formula & symmetry & system & theory & remark & result & experimental value \\
\hline
monoclinic tantalum tungsten boride Ta$_3$W$_3$B$_4$ & C2 & - & PBEsol & - & density of states within about 0.4 eV of the Fermi level 0.326 states/eV per atom & - \\
ilmenite nickel titanium oxide & R$\bar{3}$ & niobium replacing titanium, 1 in 8 & r²SCAN+rVV10 & not the ground state & calculated widest gap near the Fermi level 1.996 eV; calculated gap between filled and empty levels 0.000 eV & - \\
monoclinic K3 Nb1 O2 S1 Se1 & Cm & - & HSE06 & doubtful: the cell and its end members may not have kept one structure & energy of mixing from K3NbO2S2 and K3NbO2Se2 in the Fmm2 structure -0.430 meV/atom & - \\
monoclinic Pd$_7$AuAl$_8$ intermetallic & Cm & - & BEEF-vdW & - & energy of formation -0.64 eV/atom & - \\
Zn7S5Te2 & Cm & - & r²SCAN-L & - & calculated widest gap near the Fermi level 1.238 eV; calculated gap between filled and empty levels 1.238 eV & - \\
tetragonal barium lead tin oxide BaPbSn$_2$O$_6$ & P4/mmm & - & r²SCAN & - & lattice constant a 4.110 Å; lattice constant c 8.210 Å; density 8.117 g/cm³; mean distance to the nearest neighbour 2.219 Å; mean distance from Ba to its 12 nearest neighbours 2.916 Å & - \\
D019 Ti$_3$Sn & - & nickel replacing tin, 1 in 6 & r²SCAN & - & density of states within about 0.4 eV of the Fermi level 1.130 states/eV per atom & - \\
TaSn2SSe5 & P3m1 & neutral S-on-Se antisite (site 2 of 5), 36-atom cell & r²SCAN+D3(BJ) & - & mean outward shift of the defect site's first shell of neighbours -0.021 Å; largest shift of a host atom 0.026 Å & - \\
monoclinic Pd$_5$Au$_7$ intermetallic & C2/m & (100) surface, 12.8 Å film & PBEsol & - & work function 5.31 eV & - \\
manganese platinum oxide MnPt$_3$O$_8$ & - & 2D slab & r²SCAN & - & ionization energy 7.47 eV & - \\
Nb2WMo4 & Fmm2 & - & PET-OMAD-S (machine-learned potential) & - & bulk modulus 230 GPa & - \\
orthorhombic zirconium tin sulfide ZrSnS$_4$ & Imma & - & mBJ & - & mean electron mass 0.34 m_e & - \\
tetragonal Ag2 Ge1 Mg1 O4(100) surface & I$\bar{4}$ & 5.0 Å film & HSE12s & - & ionization energy 6.75 eV & - \\
Ni2InSn2 & Pmmn & (100) surface, 8.8 Å film & TM & doubtful: it includes the strain energy of another functional's geometry & surface energy 1.03 J/m2 & - \\
monoclinic zirconium tantalum carbide Zr$_4$Ta$_2$C$_5$(110) surface & C2/m & 9.3 Å film & r²SCAN & - & mean distance to the nearest neighbour 2.165 Å; distance between the film's outermost nuclei 8.416 Å; shortest distance between two atoms 2.038 Å & - \\
trigonal strontium indium aluminum germanide SrInAlGe$_2$(11$\bar{2}$0) surface & P3m1 & 6.5 Å film & PBEsol & - & density of states within about 0.2 eV of the Fermi level 0.291 states/eV per atom & - \\
trigonal cesium rubidium cadmium phosphide CsRbCd$_2$P$_2$ & P$\bar{3}$m1 & neutral rubidium-site vacancy, 24-atom cell, from the pure elements & r²SCAN & doubtful & defect formation energy 2.16 eV & - \\
tetragonal NbVAl$_2$ intermetallic & P4/mmm & neutral aluminum-site vacancy, 32-atom cell & r²SCAN & - & mean outward shift of the defect site's first shell of neighbours -0.010 Å; largest shift of a host atom 0.073 Å & - \\
monoclinic Ta$_4$V$_3$ intermetallic & C2/m & - & WC & - & density of states within about 0.4 eV of the Fermi level 1.493 states/eV per atom & - \\
rhombohedral Hg1 S2 Te3 Zn4 & R3m & neutral tellurium-on-mercury antisite defect, 40-atom cell & r²SCAN+D4 & - & net spin moment of the cell 2 μB; largest spin moment on one atom 0.562 μB & - \\
tetragonal zirconium manganese germanide ZrMnGe & I4/mmm & - & PBEsol & without LO-TO splitting & top optical phonon 301 cm-1 & - \\
orthorhombic ordered AuBr$_{0.5}$I$_{0.5}$ & Cmme & neutral iodine interstitial, 32-atom cell, from the pure elements & PET-OMat-S (machine-learned potential) & doubtful: it includes the strain energy of another functional's geometry & defect formation energy 1.60 eV & - \\
PrRuGe & P4/nmm & - & r²SCAN & - & volume 21.5 Å³/atom & - \\
monoclinic ordered MgBr$_{0.5}$I$_{1.5}$ & Pm & - & HSE06+D3 & - & calculated smallest direct gap 4.541 eV; hole mass (harmonic mean over directions) 0.681 m_e & - \\
monoclinic Hf4 S8 Te2 Zr1 & C2/m & 2D slab, 2 layers & r²SCAN+D3(BJ) & - & electron affinity 5.00 eV & - \\
hexagonal C2 In1 Si1 Zr4 & P$\bar{6}$m2 & neutral indium-site vacancy, 32-atom cell & r²SCAN & - & mean outward shift of the defect site's first shell of neighbours -0.003 Å; largest shift of a host atom 0.034 Å & - \\
monoclinic lanthanum nickel oxide La$_2$Ni$_2$O$_5$ & C2/c & - & HSE06 & - & calculated band gap 2.84 eV & - \\
cubic Ca$_2$AuBi intermetallic & Fm$\bar{3}$m & (110) surface, 5.3 Å film & LAK & - & calculated smallest direct gap 0.511 eV & - \\
CuBiS2 & Fdd2 & (100) surface, 3.8 Å film & HSE06 & - & calculated smallest direct gap 2.236 eV & bulk CuBiS2 (Pnma): band gap 1.65 eV (approximate value) \\
orthorhombic Al2 Ge1 O5 & Cmcm & - & r²SCAN & - & density 4.350 g/cm³; mean distance to the nearest neighbour 1.828 Å; lattice constant a 3.582 Å; lattice constant b 9.337 Å; lattice constant c 9.432 Å; mean distance from Al to its 6 nearest neighbours 1.921 Å & - \\
tetragonal Al1 As2 Ga3 P2 & I4/mmm & - & MACE-MPA-0 (machine-learned potential) & - & shear modulus (Hill average) 41.57 GPa; Young's modulus (Hill average) 107.4 GPa; Poisson's ratio (Hill average) 0.292; longitudinal speed of sound in a polycrystal 5.191 km/s; transverse speed of sound in a polycrystal 2.815 km/s; elastic Debye temperature 358.7 K & - \\
rhombohedral Ta$_3$W intermetallic & R$\bar{3}$m & - & PBEsol & - & density of states within about 0.4 eV of the Fermi level 1.065 states/eV per atom & - \\